Calculated properties

Formula & Symmetry & Theory & Result \\
\hline
Sn2PbCd2S5 & C2/m & r2SCAN meta-GGA & mean nearest-neighbour (NN) distance of lead for a coordination number of 6 2.938 Å; mean nearest-neighbour (NN) distance of tin for a coordination number of 6 2.901 Å \\
orthorhombic V-Fe-Sn-Pb compound VFe2SnPb2 & Amm2 & r2SCAN meta-GGA & mean nearest-neighbour (NN) distance of lead for a coordination number of 6 2.797 Å \\
triclinic LiSnPbCl5 (lithium tin lead chloride) & P1 & DFT (PBEsol) & mean nearest-neighbour (NN) distance of lead for a coordination number of 6 2.868 Å \\